Calculated properties

Sb₄S₂SeTe₃ (Cm, no. 8), 2D form, 1 layer by HSE06+D3(BJ) => calculated band gap E_g 1.29 eV